First-principles data

With MACE-MPA-0 (machine-learned potential), we obtain for Ga₃Ni₂Co₂Hf [P4̄m2] (remark: doubtful: it relaxed to a cell whose proportions differ from the given one's by over 8%) an energy of mixing from HfCo4Ga3 and HfNi4Ga3 in the P4/mmm structure of 13.76 meV/atom.